HSE06 gives monoclinic Au6CsFrSe4 (C2/m) (under biaxial strain of +1.6% in the (010) plane) a cell volume per atom of 35.4 A^3/atom.
In the lab, SnAg3 (Pmmn) shows a formation enthalpy of -16.7 kJ/mol (ε, 298 K, nominal composition Ag0.744Sn0.256, tin solution calorimetry). MACE-MPA-0 (machine-learned potential) gives epsilon-SnAg3 (Pmmn) a formation energy from the elements of -0.02 eV per atom.
r²SCAN+rVV10 predicts that trigonal SnMo2S2Se4 (P3m1) has a formation energy from the elements of -0.55 eV per atom.
r²SCAN predicts that orthorhombic AgCuS (copper silver sulfide) (Cmcm) (under biaxial strain of -1% in the (001) plane) has a first-shell S bond distance (max.) of 2.442 angstrom and a strain component in the direction normal to (001) of 1.105 %.
mBEEF gives CdGeTeO6 (P-31m) a D(E) averaged from about 0.4 eV below to about 0.4 eV above EF of 0.585 states/eV per atom.
SCAN+rVV10 gives tetragonal CuRhTi6 (I4/mmm) a calculated electronic band gap of 0.00 eV.
PBEsol predicts that NaGaCl3Br (P1) has an a-axis lattice constant of 6.027 angstrom, a cell parameter along the b axis of 6.039 angstrom, a unit-cell edge length c of 6.114 angstrom, a crystallographic density Dx of 2.631 g/cm3 and a mean nearest-neighbor separation of 2.333 angstrom.
HSE06 gives CsCl-type AlPd (-0.5% [111] uniaxial strain) a calculated electronic band gap of 0.00 eV.